Calculated properties

Ni2Si3 (P-4c2); r2SCAN; E_form -0.11 eV/atom